Computed values

(010) Ni₅Pt₆P surface [Immm], 10.4 Å slab by HSE06 → net moment 0.57 μB/atom
VCa₂O₄, (010) thin film, approximately 14 Å thick, indexed in the unit cell of the ordered structure by HSE12s → calculated band gap 4.08 eV
Cr₂CaB₆ [Immm] by r2SCAN → energy of formation -0.43 eV/atom
Ag₂Ba₄N [P2₁/m] by r²SCAN+SOC → density of states within about 0.4 eV of the Fermi level 0.663 states/eV per atom
(110) Ga₄ZnMg₅ surface [P4/mmm], 4.7 Å slab by HSE06 (remark: doubtful) → work function 3.96 eV
Ta3Mo [Imma], (001) surface, 9.2 Å film by r2SCAN (remark: doubtful) → density of states within about 0.2 eV of the Fermi level 1.112 states/eV per atom
(112̄0) Al₂Co₃Ti₂ surface [R3m], 5.5 Å slab by r2SCAN (remark: doubtful) → spin polarisation near the Fermi level -3.44 %, largest spin moment on one atom 1.705 μB
WGeSi [I4mm] by HSE06 → density of states within about 0.4 eV of the Fermi level 0.105 states/eV per atom
TiNb₂Ta₂C₅ [C2/m] by AM05 → density of states within about 0.4 eV of the Fermi level 0.323 states/eV per atom
CdKSbCl₆ [P312], neutral K self-interstitial, 27-atom supercell, referenced to the pure elements by SOGGA11 (remark: doubtful: it includes the strain energy of another functional's geometry) → defect formation energy 1.13 eV
Zr6ZnSb2 [P31m] by r2SCAN → density of states within about 0.4 eV of the Fermi level 0.664 states/eV per atom
GaInBaO₄ [Imma] by r2SCAN → mean distance from Ga to its 6 nearest neighbours 2.064 Å
SnTaS₄ [P2₁/m] by MGGAC → density of states within about 0.4 eV of the Fermi level 0.257 states/eV per atom
Sr4P2ClBr [P2/m] by PBEsol → shear modulus (Hill average) 20.57 GPa, Young's modulus (Hill average) 51.21 GPa, Poisson's ratio (Hill average) 0.245, longitudinal speed of sound in a polycrystal 4.079 km/s, transverse speed of sound in a polycrystal 2.371 km/s, elastic Debye temperature 252.2 K
Mo₂WGe₃Si₃ [Cm], Mn replacing Mo (next to 6 Ge and 4 Si), on 1 of 6 sublattice sites by r2SCAN → density of states within about 0.4 eV of the Fermi level 0.194 states/eV per atom, spin polarisation near the Fermi level 7.02 %, net spin moment of the cell 1.478 μB, largest spin moment on one atom 2.055 μB
AlCu₂Ni [P4/mmm], In replacing Al, on 1 of 8 sublattice sites by HSE06 → density of states within about 0.4 eV of the Fermi level 0.333 states/eV per atom